| formula | space group | case | measured | theory | remark | result |
|---|---|---|---|---|---|---|
| Bi6TeS5Se3 | - | nanosheet | - | DFT-PBE | - | average distance from each atom to its closest neighbor 2.858 angstrom; vertical height h between the lowest and highest atoms 7.137 angstrom; cell length a 7.144 angstrom; avg. distance from Te to its 3 NNs 3.057 angstrom; avg. distance from S to its 3 NNs 2.897 angstrom |
| orthorhombic PdRuGe2(010) surface | Pmn2_1 | 11.6 Å thick film | - | DFT (r2SCAN) | - | surface energy 2.12 J/m^2 |
| orthorhombic PtCoGeSi(100) surface | Pmn2_1 | 7.0 Å thick film | - | PW91 | - | calculated energy gap 0.00 eV |
| orthorhombic InSc2N3(010) surface | Immm | 4.6 Å thick film | - | DFT (r2SCAN) | - | E_vac − E_CBM 2.33 eV |
| Cr3P | I-4 | Co substituting for Cr (next to 12 Cr and 2 P), 4.17% Co | - | DFT-PBE | - | cell length a 9.083 angstrom; c-axis length 4.480 angstrom; average bond length at the dopant site (14 nearest neighbors) 2.653 angstrom |
| tetragonal ZnIn2Se4 (zinc indium selenide) | I-4 | tin replacing indium (site 2 of 2), biaxial ε_∥ = -1% on (001), doping level 1/10 | - | DFT-PBEsol | - | cell length a 5.619 angstrom; c-axis length 11.68 angstrom; average bond length at the dopant site (4 nearest neighbors) 2.691 angstrom; change in average atomic volume 0.523 % |
| monoclinic GaIn3Sb2N2 | Pm | - | - | PET-OMat-S (machine-learned potential) | - | volume 23.2 Å^3/atom |
| AgAlO2 | Pna21 | (010) surface, 3.4 Å film | - | DFT-PBEsol | - | calculated minimum direct band gap 1.644 eV |
| tetragonal NbAlPb2O6 | P4/mmm | neutral lead-on-aluminum antisite defect, cell size N_atoms = 40 | - | DFT (r2SCAN) | doubtful | total spin magnetic moment of the cell 0.105 Bohr magnetons; highest spin moment of any atom 0.026 Bohr magnetons |
| monoclinic Ti4GeSi7 | C2 | aluminum replacing silicon (site 5 of 5), x_Al = 14.3% | - | SCAN | - | N(E) within ~0.4 eV of E_F 0.419 states/eV per atom |
| tetragonal Pt3PdSiGe3 | I4mm | - | - | DFT (r2SCAN) | - | volume 15.6 Å^3/atom |
| HfO2 | P42/nmc | (100) surface, 9.0 Å film | HfO2 (phase not stated): electron affinity = 2.7 eV | HSE06@PBE | - | E_vac − E_CBM 1.50 eV |
| Ge11Si | P1 | - | - | DFT-PBE | - | cell length a 4.064 angstrom; lattice parameter b 7.013 angstrom; c-axis length 10.72 angstrom |
| monoclinic Si6C3SnGe2(010) surface | Cm | 10.8 Å thick film | - | PET-OMat-S (machine-learned potential) | - | surface energy 1.19 J/m^2 |
| hexagonal AgCo | P-6m2 | - | - | EAM (force field) | - | volume 14.3 Å^3/atom |
| trigonal GeBi2Sb2Te7 | P3m1 | tin replacing antimony (site 1 of 2), 1 in every 6 substituted | - | AM05 | doubtful: it includes the strain energy of another functional's geometry | substitution energy E_sub -0.08 eV |
| hexagonal Bi2AuAgSr2 | P-6m2 | - | - | DFT-PBE | - | volume 30.8 Å^3/atom |
| GeAs (germanium arsenide) | - | aluminum replacing germanium (site 3 of 3) in a sheet, x_Al = 8.33% | - | DFT (LDA) | - | calculated maximum bandgap in the neighbourhood of the Fermi energy 1.356 eV; calculated energy gap between occupied and unoccupied states 0.000 eV |
| L12 Au3Pt(111) surface | - | 7.0 Å thick film | - | DFT (r2SCAN) | doubtful: it includes the strain energy of another functional's geometry | surface energy 1.02 J/m^2 |
| WCu5 | P6322 | - | - | DFT-PBEsol | - | bulk modulus 192 GPa |
| LiFeAs | - | (100) film, about 8 Å thick, with Cd for the outermost Li | - | DFT (LDA) | - | N(E) within ~0.2 eV of E_F 0.697 states/eV per atom; spin polarization ratio near the Fermi energy -7.54 %; highest spin moment of any atom 2.055 Bohr magnetons |
| MgZn3O4 | P3m1 | neutral Zn vacancy (site 1 of 3), 32-atom cell, from the pure elements | - | DFT-PBE | - | E_f 5.42 eV |
| rhombohedral Li3K3PAs | R3m | sulfur replacing arsenic, 1 in every 4 substituted | - | DFT-PBEsol | - | cell length a 5.869 angstrom; c-axis length 21.52 angstrom; average bond length at the dopant site (3 nearest neighbors) 2.327 angstrom; change in average atomic volume -0.336 % |
| Ti4Fe8SnC3 | Pm-3m | - | - | PET-OMat-S (machine-learned potential) | - | heat of formation 0.39 eV/atom |